Computed values

Formula & Space group & Case & Method & Remark & Result & measured \\
\hline
scandium zirconium nitride (ScZrN2) & P4/mmm, #123 & (110) surface, 9.0 Å thin film & r2SCAN+SOC & - & electronic density of states near the Fermi level (within about 0.2 eV) 0.182 states/eV per atom & - \\
Ba3SrCa2 intermetallic & P4/mmm, #123 & (110) surface, 13.2 Å thin film & WC & - & electronic density of states near the Fermi level (within about 0.2 eV) 1.188 states/eV per atom & - \\
Rh5Si3 & Pbam & (010) surface, 10.1 Å film & OFR2 & - & electronic density of states near the Fermi level (within about 0.2 eV) 0.591 states/eV per atom & - \\
lanthanum nickel silicide (La2Ni3Si2) & C2/m, #12 & (110) surface, 10.4 Å thin film & r²SCAN & - & electronic density of states near the Fermi level (within about 0.2 eV) 0.694 states/eV per atom & - \\
Au3In & - & (001) film, about 10 Å thick, with Sb for the outermost In & r²SCAN & doubtful & electronic density of states near the Fermi level (within about 0.2 eV) 0.280 states/eV per atom & - \\
Nb6Mo5Ru intermetallic & Immm, #71 & (001) surface, 13.5 Å thin film & rev-vdW-DF2 & - & electronic density of states near the Fermi level (within about 0.2 eV) 0.750 states/eV per atom & - \\
Ti2Al intermetallic & P63/mmc, #194 & - & HSE12s & - & electronic density of states near the Fermi level (within about 0.2 eV) 0.781 states/eV per atom & - \\
VOCl & Pmmn, #59 & - & LDA & - & electronic density of states near the Fermi level (within about 0.2 eV) 0.991 states/eV per atom; spin polarization ratio near the Fermi energy 100 %; maximum local spin moment 1.494 μ_B & ordered moment 1.48 μB (orthorhombic, for V, 4 K) \\
Pd3AgZn intermetallic & C2/m, #12 & - & N12 & - & electronic density of states near the Fermi level (within about 0.2 eV) 0.362 states/eV per atom & - \\
(110) full-Heusler MgPd2Sb surface & - & 4.6 Å thin film & MGGAC & - & electronic density of states near the Fermi level (within about 0.2 eV) 0.423 states/eV per atom & - \\
manganese germanide (MnGe2) & I4/mcm, #140 & (100) surface, 11.7 Å thin film & HSE06 & - & electronic density of states near the Fermi level (within about 0.2 eV) 0.302 states/eV per atom; spin polarization ratio near the Fermi energy -14.32 %; maximum local spin moment 4.096 μ_B & - \\
V2MoFe intermetallic & Fm-3m, #225 & (110) surface, 6.2 Å thin film & GGA-PBEsol & - & electronic density of states near the Fermi level (within about 0.2 eV) 1.086 states/eV per atom & - \\
zirconium niobium nitride (ZrNb2N) & P4/nmm, #129 & (100) surface, 8.2 Å thin film & r²SCAN & - & electronic density of states near the Fermi level (within about 0.2 eV) 0.743 states/eV per atom & - \\
NbMo2S2Se4 & Cm, #8 & sheet, thickness of 2 layers & r²SCAN & - & electronic density of states near the Fermi level (within about 0.2 eV) 0.422 states/eV per atom & - \\
SrPtIn intermetallic & Pnma, #62 & (010) surface, 4.5 Å thin film & r²SCAN & doubtful & electronic density of states near the Fermi level (within about 0.2 eV) 0.360 states/eV per atom & - \\
RhPdBi4 intermetallic & P4/mmm, #123 & (101) surface, 11.6 Å thin film & HSE06 & doubtful: the k-mesh, or the interpolation on it, may be too coarse & electronic density of states near the Fermi level (within about 0.2 eV) 0.363 states/eV per atom & - \\